Computed values

## hexagonal ruthenium (Ru) (P6<sub>3</sub>/mmc), Al_Ru–Ti_Ru defect pair, 96-atom host supercell
r2SCAN results
Al-Ti distance (in the most stable configuration found): 5.05 Å